[r²SCAN+rVV10] clean Si(001)-(2×1) apart from the reaction site, reaction PHC(CH3)3* → PH* + H* + CH2C(CH3)2(g) (β-hydride elimination; the group's β H atom goes to a surface Si atom that is three or more bonds from its site) at the two atoms of one dimer (Si-PHC(CH3)3 and Si-H), A = 2.36 nm² per surface cell (remark: the surface rearranged as it relaxed): bond distance of the new H-Si bond in the product state = 1.49 Å
[r²SCAN+rVV10] model SiOCH: methylated a-SiO₂, 2.8 Si-CH₃ nm⁻², 1.4 OH nm⁻², reaction CH3O3S* + H2 → MeSO3H + H* at a full inhibitor layer of methanesulfonic acid (bound by MeSO3H + OH* → CH3SO3* + H2O; 0.7 per nm²), A = 1.45 nm² per cell (remark: one patch of a glass that a learned potential made; the slab may have a lower form): product-state length of the newly formed H–Si bond = 1.47 Å